Simulation summary

compound  system  functional  remark  core-level Zr 3d5/2 binding-energy shift (relative to the substrate's own line) [eV]
clean monoclinic ZrO₂(1̄11) surface  surface Zr atom (bonded to 6 O, and to Cl of the adsorbate; 1.3 Å below the adsorbate-free surface's top heavy atom; one of 2 alike) beside reacted SiH3Cl (split into SiH3 (on O) and Cl (on Zr)), coverage 0.75 per nm²  PBEsol ΔSCF on r2SCAN+rVV10 geometries  its lab check passed, but had no case like this; other products may be lower; less sure for a transition metal in a compound  0.05